First-principles data

Hg2TeSe (space group P-4m2) | optB88-vdW | energy of mixing from HgTe and HgSe in the F-43m structure 8.845 meV/atom